Simulation summary

Within r²SCAN, InTi4Zr in Cmmm, #65 is found to have a plasma energy ħω_p of 2.41 eV, an rms band velocity at the Fermi level of 2.16 ×10⁵ m/s, an interconnect figure of merit ρλ of 19.8 ×10⁻¹⁶ Ω m², a plasma frequency along the direction where it is lowest of 1.92 eV, a max. plasma freq. of 2.67 eV and a ρ × λ (best axis) of 15.8 ×10⁻¹⁶ Ω m².
GaNi3Y4 in Pmm2, #25 was studied in r²SCAN, where its rigidity modulus equals 25.7 GPa, its Young modulus equals 69.2 GPa, its Poisson ratio equals 0.35, its density equals 5.96 g/cm³, its inverse volume compressibility equals 75.6 GPa and its A_U equals 0.60.
Cu2Si in I41/amd was studied in r²SCAN, where its ε″ (interband, 0.5 eV) equals 84, its ε″ (interband, 0.75 eV) equals 71, its ε″ (interband, 1 eV) equals 45, its ε″ (interband, 1.25 eV) equals 36, its ε″ (interband, 1.5 eV) equals 26 and its ε″ (interband, 2 eV) equals 18.
Y3Zn in Immm, #71 was studied in r²SCAN, where its bulk modulus B_0 equals 48 GPa.